Computed values

| formula | symmetry | case | functional | mean outward shift of the defect site's first shell of neighbours [Å] | largest shift of a host atom [Å] |
|---|---|---|---|---|---|
| SrMg2Sn4 | P-1 | V_Sr^0, 28-atom cell | r2SCAN meta-GGA | -0.045 | 0.173 |
| In2GaN3 | P31m | neutral N vacancy (next to 1 Ga and 3 In), 36-atom cell | r2SCAN meta-GGA | -0.055 | 0.208 |